Simulation summary

Q: What does r2SCAN on HSE06 geometries give for a complex of silicon-site boron and interstitial fluorine in 4H-SiC (4H polytype, charge -1, spin 1/2, on the quasi-cubic site of Si, about C1 symmetry, nucleus: C with 4 Si at 1.88 to 1.91 Å, 3.31 Å from the atom with the most spin) (remark: this charge is never the stable one; in a test radical the isotropic part was over 25% off the all-electron value)?
A: The A_iso(¹³C) is 25.6 MHz and the dipolar part of the ¹³C hyperfine interaction, (A∥ − A_iso)/2 is 2.73 MHz.

Task: estimate the r2SCAN on HSE06 geometries result for substitutional sodium in C in Fd-3m, no. 227 (charge -1, spin 1, about C2v symmetry, nucleus: C with 4 C at 1.52 to 1.55 Å, 2.25 Å from the atom with the most spin, mean of 4 alike) (remark: in a test radical the isotropic part was over 25% off the all-electron value).
Answer: A_iso(¹³C) 21.6 MHz and dipolar part of the ¹³C hyperfine interaction, (A∥ − A_iso)/2 2.39 MHz